- orthorhombic CZSiS, uniaxial strain ∥ [001]: +2.25%, transverse dimensions constant: DFT-PBEsol (remark: doubtful) mean electronic dielectric constant ε$_∞$ 7.729, long-wavelength refractive index n$_∞$ averaged over polarisation directions 2.780